1. CoS4Zr2 (space group Cm, monoclinic): r2SCAN Curie Weiss temperature 207 K
2. CuRuSc6 (space group I4/mmm, tetragonal): r2SCAN Curie Weiss temperature 278 K
3. Ni6Y12Zn (space group Im-3, cubic): r2SCAN Curie Weiss temperature 12 K
4. CuO12Ru3 (space group R3c, rhombohedral): r2SCAN Curie Weiss temperature 20 K, magnon bandwidth 314 meV, spin wave stiffness 382 meV Å², exchange stiffness 0.51 pJ/m
5. FeP2Zr6 (space group P-62m, hexagonal): r2SCAN Curie Weiss temperature 223 K
6. manganese orthotitanate (space group P4322, tetragonal): r2SCAN Curie Weiss temperature -339 K
7. spinel cobalt orthogermanate: r2SCAN+U Curie Weiss temperature 48 K [measured: Curie-Weiss temperature 81 K (spinel)]
8. Mn2NbO8Zr (space group Cmmm, orthorhombic): r2SCAN Curie Weiss temperature -150 K